Computed values

Calculations on tetragonal ordered KI0.5Cl0.5 (space group P4/mmm) with AM05 yield an elastic Debye temperature of 161.5 K. Calculations on Zn3PbSe4 (space group Pm-3m) with HISS yield an elastic Debye temperature of 262.6 K. With PBEsol, we obtain for tetragonal Rh2PtIn (space group I4/mmm) an elastic Debye temperature of 325.8 K. With PBEsol, we obtain for orthorhombic TaNb2W2Mo (space group Cmmm) an elastic Debye temperature of 327.6 K. Calculations on NbW2Al (space group Immm) with PBEsol yield an elastic Debye temperature of 279.5 K. With PET-OMAD-S (machine-learned potential), we obtain for Au4C6Se3S3 (space group P1) an elastic Debye temperature of 181.9 K. Calculations on triclinic Nb3W2Mo3 (space group P-1) with PBEsol (remark: doubtful: it relaxed to a cell whose proportions differ from the given one's by over 8%) yield an elastic Debye temperature of 401.6 K. With PET-OMat-S (machine-learned potential), we obtain for tetragonal Pd3PtZnCd (space group I4/mmm) an elastic Debye temperature of 255.4 K. With r2SCAN, we obtain for orthorhombic Co2MgSi (space group Immm) an elastic Debye temperature of 635.2 K. Calculations on tetragonal Ag2BiSbF8 (space group I4/mmm) with PBEsol yield an elastic Debye temperature of 259.1 K. Calculations on BaSrNiMoO6 (space group F-43m) with MACE-MPA-0 (machine-learned potential) yield an elastic Debye temperature of 477.3 K. Calculations on orthorhombic Ti3CuZn2CdSi2 (space group Amm2) with PET-MAD-S 1.6 (machine-learned potential) yield an elastic Debye temperature of 405.6 K. Calculations on monoclinic Ga2AlAsTe3 (space group Cm) with PBEsol yield an elastic Debye temperature of 234.0 K. With PBEsol, we obtain for orthorhombic Ba2PtAuAl4 (space group Amm2) an elastic Debye temperature of 242.8 K. With PBEsol, we obtain for monoclinic Na3FeSiCO7 (space group P2_1/m) (remark: not the ground state) an elastic Debye temperature of 427.4 K. With PET-OMat-S (machine-learned potential), we obtain for monoclinic ordered Sr0.5Ca1.5AuZn3 (space group Pm) an elastic Debye temperature of 202.4 K. Calculations on TiNbWAl (space group P4mm) with PBEsol yield an elastic Debye temperature of 381.6 K. Calculations on triclinic MgCdCoAs2O8 (space group P1) with MACE-MPA-0 (machine-learned potential) yield an elastic Debye temperature of 360.8 K. With r2SCAN, we obtain for monoclinic Sc6Te4S (space group C2/m) an elastic Debye temperature of 282.0 K. With PBEsol, we obtain for monoclinic Ba2LuScAu2Te6 (space group C2/m) an elastic Debye temperature of 171.6 K. With r2SCAN, we obtain for orthorhombic Hf3VN (space group Cmcm) an elastic Debye temperature of 314.7 K. With PBEsol, we obtain for orthorhombic ordered Cs0.5Li0.5CuBr2 (space group I222) an elastic Debye temperature of 108.6 K. Calculations on orthorhombic SrRh5P2 (space group Immm) with r2SCAN yield an elastic Debye temperature of 355.0 K. Calculations on monoclinic VAs4 (space group C2/c) with SevenNet-0 (machine-learned potential) yield an elastic Debye temperature of 230.9 K. With PBEsol, we obtain for monoclinic Ni3AgSn2Sb (space group Cm) an elastic Debye temperature of 279.2 K. With MACE-MPA-0 (machine-learned potential), we obtain for orthorhombic calcium tetraboride (CaB4) (space group Pnma) an elastic Debye temperature of 926.6 K. Calculations on NiAu2CuSn2 (space group Immm) with PBEsol yield an elastic Debye temperature of 217.2 K. With PET-MAD-S 1.6 (machine-learned potential), we obtain for Mg2SeS (space group Fmm2) an elastic Debye temperature of 205.2 K. With PET-MAD-S 1.6 (machine-learned potential), we obtain for orthorhombic W3S7O2 (space group Cmmm) an elastic Debye temperature of 407.0 K. Calculations on Mg2Pd3Pb (space group C2/m) with r2SCAN yield an elastic Debye temperature of 234.6 K. With PBEsol, we obtain for orthorhombic Zr5FePt2 (space group Pbam) an elastic Debye temperature of 198.9 K. Calculations on Fe6AlGaSi4 (space group P6/mmm) with LDA yield an elastic Debye temperature of 602.8 K.